DFT results

r²SCAN+rVV10 predicts that cubic LaAlO₃(110) (distorted by relaxation)/SrRuO₃(100) (remark: this method missed its lab check) has an out-of-plane electronic dielectric constant of the film of 4.44. r²SCAN+rVV10 predicts that Pnma LaScO3(100) on Fm-3m Pd(110) (remark: this method missed its lab check) has an out-of-plane electronic dielectric constant of the film of 4.65. r²SCAN+rVV10 predicts that Pmc21 ScAlN2(110) on Im-3m W(110) (remark: this method missed its lab check) has an out-of-plane electronic dielectric constant of the film of 5.37. r²SCAN+rVV10 predicts that LaOCl(001)/WSi₂(101) (remark: this method missed its lab check) has an out-of-plane electronic dielectric constant of the film of 3.95. r²SCAN+rVV10 predicts that Fm-3m BaF2(110) on Pnma SrRuO3(100) (remark: this method missed its lab check) has an out-of-plane electronic dielectric constant of the film of 2.30. r²SCAN+rVV10 gives SiO₂(001) (I-42d)/Cu(100) (remark: this method missed its lab check) an out-of-plane electronic dielectric constant of the film of 2.21. r²SCAN+rVV10 gives SiO₂(100) (P4₁2₁2)/Rh(111) (remark: this method missed its lab check) an out-of-plane electronic dielectric constant of the film of 2.27. r²SCAN+rVV10 predicts that P63/mmc BN(0001) on P4/mmm TiAl(101) (remark: this method missed its lab check) has an out-of-plane electronic dielectric constant of the film of 2.74. r²SCAN+rVV10 predicts that Pca21 ZrO2(100) on I4/mmm WSi2(001) (remark: carriers leaked into the film; this method missed its lab check) has an out-of-plane electronic dielectric constant of the film of 4.90. r²SCAN+rVV10 predicts that PbZrO₃(001) (distorted by relaxation)/TiC(100) (remark: this method missed its lab check) has an out-of-plane electronic dielectric constant of the film of 5.73. r²SCAN+rVV10 gives SrHfO₃(010)/Rh(100) (remark: this method missed its lab check) an out-of-plane electronic dielectric constant of the film of 4.09. r²SCAN+rVV10 gives SrF₂(111)/Ir(111) (remark: this method missed its lab check) an out-of-plane electronic dielectric constant of the film of 2.18. r²SCAN+rVV10 gives Pmc21 AlGaN2(010) on Im-3m Mo(100) (remark: this method missed its lab check) an out-of-plane electronic dielectric constant of the film of 4.76. r²SCAN+rVV10 gives TeO₂(101)/Au(100) (remark: this method missed its lab check) an out-of-plane electronic dielectric constant of the film of 5.25. r²SCAN+rVV10 predicts that CaF2 on Si(111) (remark: not checked against measurements) has an out-of-plane electronic dielectric constant of the film of 2.21. r²SCAN+rVV10 gives BaF₂(110)/IrO₂(100) (remark: this method missed its lab check) an out-of-plane electronic dielectric constant of the film of 2.30.